Computed values

1. O_i in amorphous InGaZnO4 with a low mass density of 5.53 g/cm³, at a site where it rests at charge 0 as a peroxide ion, with O bonded to Ga at 1.87 Å, Zn at 1.95 Å, and O bonded to Zn at 1.96 Å, Zn at 2.19 Å: HSE06 (relaxed in HSE06) (remark: a learned potential made the glass; not checked against measurements, and a related check on crystals missed; one site in one model; the glass itself moved as HSE06 relaxed it) (-/2-) CTL below the CBM 1.52 eV, (-/2-) CTL above the VBM 1.26 eV
2. Cl on O's site in amorphous Ga-Zn oxide (Ga:Zn = 5:1), at an O site originally bonded to Ga at 1.84 Å, Ga at 1.92 Å, Ga at 1.96 Å: HISS (remark: a learned potential made the glass; not checked against measurements; one site in one model; one of its charges may have a lower form) (+/-) CTL below the CBM -0.14 eV